## Al7Cu2Y3 (space group R-3m), (01-18) surface plane
r2SCAN meta-GGA results
work function: 3.94 eV